{"compound": "TiCl* → Ti* + Cl* on Al-terminated Al₃Ti(110) with 10.7 C/nm² precoverage", "system": "1.4 nm² surface supercell", "method": "rev-vdW-DF2", "remark": "the layer has a lower arrangement that the search missed; the surface itself rearranges; may include a further rebuilding of the surface", "stretched Ti-Cl bond length in the TS geometry (bond breaking) [Å]": 3.87, "absolute value of the transition-state imaginary frequency, frozen slab [1/cm]": 52, "ZPE(TS) − ZPE(reactant state) [eV]": 0.00}
{"compound": "the reaction Ti(N(CH3)2)2Cl2* + H* → Ti(N(CH3)2)2Cl* + HCl* on Si-terminated C49-TiSi2(021) (axes a < c < b)", "method": "rev-vdW-DF2", "stretched Ti-Cl bond length in the TS geometry (bond breaking) [Å]": 3.24, "chlorine-hydrogen distance in the activated complex (bond being formed) [Å]": 1.38, "absolute value of the transition-state imaginary frequency, frozen slab [1/cm]": 58, "net charge on the adsorbate at the saddle point (Bader partitioning) [e]": -0.69, "ZPE(TS) − ZPE(reactant state) [eV]": -0.01}